Simulation summary

DD-r2SCAN gives Ge on C's site next to a vacancy of C in C in Fd-3m (in its lowest form at each charge) a charge-state transition level (−/0) referenced to the VBM of 2.06 eV, a dε(0/-1)/dP, referenced to the VBM of 1 meV/GPa and a pressure dependence of the (0/-1) level depth below EC, d(EC − ET)/dP of 5 meV/GPa.
DFT-PBEsol predicts that an O vacancy in an W(110)/amorphous HfO2/W(110) stack with 6.2 more O per nm² (site coordinated to 1 Hf and 3 W, 1.4 Å from the electrode's surface plane at interface 2, 8.8×10¹³ cm⁻²) (remark: one site in one model; not checked against measurements) has a defect formation energy at the electrode Fermi level, referenced to O2 molecules of 4.68 eV, a ΔE(O at this site → O interstitial inside the metal electrode), negative if downhill of 4.54 eV and an interface segregation energy of O from this site, nearer interface (negative if favourable) of 0.51 eV.
ωB97M-V/SMD//B3LYP-D4 predicts that HF/H3O⁺-mediated cleavage of the Ti–N bond in aqueous solution (oxidised titanium nitride surface modelled as a Ti(OH)3-NHTi(OH)3 cluster) (3 more waters included explicitly, 1 mol dm⁻³ etchant with its components already associated, metal first takes up the new ligand) (remark: this method missed its lab check; the change with temperature is unreliable; the metal has fewer neighbors than in many solids, so may react far more easily than its film; the metal may hold too few waters; ωB97M-V's barriers on metals are below measured ones; forms with a further bridge, which can be much lower, were left out) has a Gibbs free energy of activation ΔG‡ at 80 °C for the greatest climb from the reactants or any previously reached minimum of 20.1 kJ mol⁻¹ and a log10(k_Eyring/s⁻¹) per bond at 80 °C with 1 mol/L pre-associated etchant of 9.9.
ωB97M-V//ωB97X-D3(BJ) gives the polar dissociation of an isolated GeF3(OH) molecule to GeF2(OH)⁺ and F⁻ by electron impact (remark: not checked against measurements) a reaction threshold energy from thermochemistry at 0 K of 11.17 eV.
LAK on r2SCAN geometries gives an In atom (neighbours O at 2.10, 2.12, 2.23, 2.23, 2.24, 2.40 and 2.60 Å; nearest metal Ga at 3.00 Å; 4.77 Å from the defect) at an O vacancy (charge +1; the missing O was bonded to 3 In and 1 Ga; nearest metals Ga at 2.1 Å, In at 2.1 Å, In at 2.3 Å, In at 2.5 Å and Ga at 3.3 Å) in amorphous In-Ga oxide (In:Ga = 1:1) (remark: not checked against measurements; a learned potential made the glass; the isotropic part lacks core polarization; this form is never the stable one in HSE06) a ¹¹⁵In Fermi contact hyperfine coupling of 104 MHz, a ¹¹⁵In hyperfine interaction along the principal axis of weakest coupling of 102 MHz, a principal ¹¹⁵In hyperfine coupling constant of intermediate magnitude of 102 MHz and a largest-magnitude principal value of the ¹¹⁵In hyperfine tensor of 109 MHz.
HSE06 on r2SCAN geometries predicts that an O atom (bonded to 1 In, 1 Ga and 1 Zn; 2.71 Å from the defect) at an O vacancy holding two H (charge 0; as two H on metals; the missing O was bonded to 3 In and 1 Zn; nearest metals Zn at 2.1 Å, In at 2.2 Å, In at 2.3 Å, In at 2.5 Å and Zn at 3.1 Å) in In-Ga-Zn oxide (amorphous, 4:2:3 metal atomic ratio) (remark: such values missed their lab check; a learned potential made the glass; the sign means little, as η is near 1) has a NQCC C_Q for ¹⁷O of 4.86 MHz.
PBEsol ΔSCF on r2SCAN+rVV10 geometries gives a Si atom (bonded to 4 Cl, and to O of the surface) of intact adsorbed SiCl4 on clean surface of InGaZnO4 in the amorphous phase (adsorbate coverage of 0.86 per nm²) (remark: its lab check passed, but had no case like this; one small patch, and a learned potential made the glass; at best metastable, as a reacted form is lower) a Si 2p3/2 core-electron binding energy (CEBE) from the adsorbate-free substrate's vacuum level on a scale anchored to one measured line of 108.99 eV.
r2SCAN+rVV10 predicts that the reaction Si-C + H2O → Si-OH + H-C of one molecule with one Si-C bond in SiBCN (amorphous, 8 at% H, model formula Si28B24N54C8H10) (averaged over 3 representative bonds) (remark: barely checked against measurements; the glass is a bond-switching model; this glass's gap and easiest reactions may be those of defects; probably about 0.2 eV too low, to judge by coupled cluster on molecules; many such bonds gave no path; at some sites the attacked bond doesn't fully break) has a relative TS energy ΔETS (w.r.t. the gas-phase reactant and guest-free glass) of 2.82 eV and a reaction barrier measured from the molecule's most stable state beside the bond of 1.89 eV.
rev-vdW-DF2 gives an ordered monolayer of the sulfonic acid C12H26O3S (R-SO3H → RSO3* + ½ H2, R = dodecyl) on bare Ru(0001) (3.17 molecules per nm², 1 per cell) a count of tail torsion angles in the gauche state of 0 per cell, an average number of molecule–surface bonds of 3 per molecule and a mean O_ads–Ru_surf bond length of 2.21 Å.
HISS predicts that Cl on O's site in amorphous In-Ga-Zn oxide (In:Ga:Zn = 1:1:2) (at an O site originally bonded to Zn at 1.93 Å, Zn at 2.01 Å, In at 2.08 Å, Zn at 2.11 Å, Fermi level at the conduction band minimum, against ½Cl2 and ½O2) (remark: a learned potential made the glass; not checked against measurements; one site in one model) has a formation energy in charge state +1 of 1.75 eV.
RPBE//rev-vdW-DF2 predicts that flake-C13 adsorbed on Rh(111) (flake-C13: three fused rings of six bare carbon atoms, around one that they share) (remark: the same calculation in rev-vdW-DF2 missed its lab check) has a formation energy ΔEf with respect to gaseous CH4 and H2 of 25.10 eV.
DFT (r2SCAN) gives O_i defect in amorphous Ga-Zn oxide, cation ratio Ga:Zn = 2:1 (site that forms a peroxide in charge state 0, with one O bonded to Ga at 1.86 and 1.92 Å and the other to Ga at 2.04 Å and Zn at 2.11 Å) (remark: a learned potential made the glass; not checked against measurements, and a related check on crystals missed; a single hole may be bound too weakly; one site in one model; a lower form of another sort isn't counted; the holes would rather be in the valence band) a charge-state transition level (2−/−) under the CBM of 1.63 eV and a charge-state transition level (2−/−) referenced to the VBM of -0.08 eV.